## reaction Al(N(CH3)2)(iPr-amd)* → Al(iPr-amd)* + N(CH3)2* on Al-terminated Ni2Al3(10-11), iPr-amd: N,N'-diisopropylacetamidinate
RPBE//rev-vdW-DF2 results
remark: this method puts whole depositions too far uphill
reaction energy (each species adsorbed separately): -0.10 eV

## cubic diamond (carbon), arsenic at a substitutional site neighboring the vacancy, net spin moment: 1 μB for charge 0, 0 μB for charge -1
DD-r2SCAN results
remark: such values missed their lab check
vertical emission energy if radiative (electron capture at charge 0): 4.04 eV
vertical photoionization energy (electron release from charge -1): 4.22 eV
vertical emission energy if radiative (hole capture at charge -1): 1.37 eV
vertical photoionization energy (hole release from charge 0): 1.55 eV

## Si on Hf's site near the interface of monoclinic HfO2(001) on amorphous SiO2, d = 5.8 Å from interface 1 into the monoclinic HfO2 layer, site with 7 O nearest neighbours
r²SCAN results
remark: one site in one model; its depth differs with its charge; the same calculation in HSE06 missed its lab check
effective correlation energy U (charge 0): 3.91 eV

## amorphous multicomponent oxide with In, Ga and Zn cations in a mole ratio of 1:3:6, O atom (neighbours Ga at 1.84 Å (which has 3 O), Zn at 1.94 Å (4 O), In at 2.08 Å (5 O); 2.92 Å from the defect) at an O vacancy holding one H (charge 0; as H on metal; the missing O was bonded to 2 Ga and 1 Zn; nearest metals Ga at 1.7 Å, Zn at 2.0 Å, Ga at 2.3 Å, Zn at 3.2 Å and Ga at 3.3 Å)
HSE06 on r2SCAN geometries results
remark: not checked against measurements; a learned potential made the glass; this form is never the stable one in HSE06
isotropic ¹⁷O hyperfine coupling: -33.4 MHz
principal ¹⁷O hyperfine value (smallest in size): -16.2 MHz
principal ¹⁷O hyperfine value (middle in size): -16.8 MHz
principal ¹⁷O hyperfine value (largest in size): -67.2 MHz

## ordered ZnSe0.25S0.75 (P-43m, cubic), substitutional rhodium impurity at the zinc site, ordered alloy
DD-RSH-CAM results
lowest stable charge: -1 e

## β-gallium oxide, substitutional beryllium impurity at the gallium site neighboring an oxygen-site vacancy, with the Ga site 4-coordinated by O (⟨d⟩ = 1.84 Å) and the O site 3-coordinated by Ga (⟨d⟩ = 1.91 Å), net spin moment 1 μ_B at q = 0, 0 μ_B at q = -1, q = -1 metastable
HSE06 results
remark: one charge is never the lowest (negative U)
mass-weighted displacement ΔQ between the charge states (0/-1): 5.56 amu^½ Å
largest displacement of an atom between the charge states (0/-1): 0.45 Å

## monoclinic hafnium oxide, substitutional scandium impurity at the hafnium site neighboring an oxygen-site vacancy, charge +2, spin 1/2, on the O site with 3 Hf at a mean 2.08 Å, about C1 symmetry, nucleus: O with 2 Hf at 2.04 to 2.16 Å and 1 Sc at 2.10 Å, 2.53 Å from the atom with the most spin
HSE06 results
isotropic ¹⁷O hyperfine coupling a: -20.9 MHz
axial ¹⁷O hyperfine coupling b (A∥ = a + 2b): -18.3 MHz
quadrupole coupling eQVzz/h of ¹⁷O: 1.83 MHz
field-gradient asymmetry η: 0.13
net spin on the atom (in its Voronoi cell): 0.107 electrons
net s spin on the atom (in its PAW sphere): 0.003 electrons

## gallium nitride (GaN), substitutional cadmium impurity at the gallium site neighboring a substitutional cadmium impurity at the gallium site, charge -1, spin 1/2, about Cs symmetry, nucleus: Cd with 4 N at 2.15 to 2.19 Å, part of the defect, 2.19 Å from the atom with the most spin, the higher in isotropic coupling's size of 2 such
PBEsol on HSE06 geometries results
net spin on the atom (in its Voronoi cell): 0.037 electrons

## substitutional Cl at an inner S site in a freestanding TiS3 monolayer
HSE06 results
remark: such sites, shapes and spins missed their lab check
net spin moment (charge +1): 0.0 μB
distance from the Cl atom to its nearest neighbour, Ti (charge +1): 2.51 Å
Bader charge of the Cl atom (charge +1): -0.68 e
net spin moment (charge 0): 1 μB
distance from the Cl atom to its nearest neighbour, Ti (charge 0): 2.50 Å
Bader charge of the Cl atom (charge 0): -0.69 e

## reaction Rh(EtCp)(chd)* → Rh(chd)* + (EtCp)* on Rh(111) precovered with 1.3 (EtCp) per nm², 1.57 nm² cell, chd: 1,3-cyclohexadiene
harmonic transition-state theory on optB88-vdW//rev-vdW-DF2 results
remark: the same calculation in rev-vdW-DF2 missed its lab check on clean surfaces' barriers; the path may rise further; only an estimate, as no saddle converged; may be too fast, as any rise to the separated fragments isn't counted
log10 of the forward rate constant in s⁻¹ (200 °C): 6.7
log10 of the forward rate constant in s⁻¹ (300 °C): 7.6
log10 of the forward rate constant in s⁻¹ (400 °C): 8.3

## a-GeSe, reaction Ge-Ge + H2 → Ge-H + H-Ge of one molecule with one Ge-Ge bond, minimum encountered when sampling such bonds
rev-vdW-DF2 on r2SCAN+rVV10 geometries results
remark: barely checked against measurements; a learned potential made the glass; probably about 0.2 eV too low, to judge by coupled cluster on molecules
transition-state energy (relative to the free gas and the empty glass): 0.76 eV

## (101) surface of α-cristobalite SiO2 with a single-silanol density of 4.9 nm⁻², N atom (in CuH3N2; bonded to H, N and Cu) of the adsorbed product of the step O-Cu(hfac)* + N2H4 → O-Cu(NHNH2)* + Hhfac (earlier: Cu(hfac)2 binds at O-H and loses hfac as Hhfac), at a coverage of 0.61/nm²
r2SCAN on r2SCAN+rVV10 geometries results
remark: the product may have lower forms; less sure, as electrons probably drifted into a level that the hole pulls down
Bader charge of N (with the core hole, counting its charge): -0.79 e
local spin moment of N (with the core hole): 0.15 μB
adsorbate's gain of Bader electrons with the core hole (which overstates the charge transfer): 0.26

## zinc-blende SiGe (F-43m), Hg on Si's site, an ordered alloy, charge -1, spin 1/2, about Cs symmetry, nucleus: Ge with 4 Si at 2.40 to 2.41 Å, 3.82 Å from the atom with the most spin, mean of 2 alike
r2SCAN on HSE06 geometries results
remark: sensitive to the k-mesh
net spin on the atom (in its Voronoi cell): 0.032 electrons

## Si dangling bond (backed by two Si and one O) with added Cl near the interface of SiO2 on Si0.75Ge0.25(001) strained to Si, located in Si0.75Ge0.25, interface 2 at a distance of 0.8 Å
HSE06 results
remark: one site in one model; the site was built around H, so may be tight; a lower structure may be missing; not checked against measurements
passivation reaction energy (negative if exothermic) exchanging atoms with Cl2 molecules (Fermi level at mid-gap of Si0.75Ge0.25): -1.38 eV
passivation reaction energy (negative if exothermic) from HCl, releasing 1/2 H2 (Fermi level at mid-gap of Si0.75Ge0.25): -0.40 eV

## B on Si's site with added H near the interface of nitrided SiO2 on 4H-SiC(11-20), 1.9 Å on the 4H-SiC side of interface 1
HSE06 results
remark: one site in one model; its depth differs with its charge
net spin moment (charge state -2): 0.00 μB

## ditungsten nitride (W2N) (I4_1/amd, tetragonal), free-standing (101) nanofilm (thickness 1.13 nm), 18 atomic layers thick, W termination on both surfaces, each cut 0.94 Å above the underlying N/W plane
PBEsol + non-self-consistent spin-orbit coupling on rescaled r2SCAN geometries results
remark: functionals differ widely on its moments
density of states at the Fermi level: 0.647 states/(eV atom)